Simulation summary

| formula | space group | theory | remark | RhAl$_2$–NiAl$_2$ mixing energy (Fm$\bar{3}$m endmembers as reference) [meV/atom] |
|---|---|---|---|---|
| NiRhAl$_4$ | P4/mmm, No. 123 | vdW-DF-cx | doubtful: it includes the strain energy of another functional's geometry | 6.011 |